crystal  space group  method  remark  formation enthalpy [eV per atom]
CdZnSeTe  R3m  PET-MAD-S 1.6 (machine-learned potential)  -  -0.6
NbW2S4Se2  P-3m1  HSE06  doubtful: it includes the strain energy of another functional's geometry  -0.6
Ru2CoPt4Ag  P4/mmm  optB88-vdW  doubtful: it includes the strain energy of another functional's geometry  0.2
Ta3B2  P4/mbm  AM05  doubtful: it includes the strain energy of another functional's geometry  -0.8
CaSnC2O6  R-3  PBEsol  -  -1.9
LaRu2GeSi  I4mm  RPA@r2SCAN  doubtful: it includes the strain energy of another functional's geometry  -0.7
MgGe2I6  C2/m  r2SCAN+rVV10  -  -0.9
Zr2Fe2Cu  C2/c  r2SCAN+rVV10  doubtful: it includes the strain energy of another functional's geometry  0.1
Ta4AuC2Sb  P-6m2  r2SCAN  -  -0.4
AgTlVF6  F-43m  LDA  -  -2.3
CsRbAgSb  P21/m  HSE06  -  -0.4
Y2MnPt3Si4  P-4m2  LDA  -  -1.0
Cu4CdHgBr8  Amm2  LDA  doubtful: it includes the strain energy of another functional's geometry  -0.6
AgBiTe2  P4/mmm  RPA@r2SCAN  doubtful: it includes the strain energy of another functional's geometry  0.0
Al8Ge  I4/mmm  PET-MAD-S 1.6 (machine-learned potential)  -  0.1
AuCu2GaS4  I-42m  AM05  doubtful: it includes the strain energy of another functional's geometry  -0.3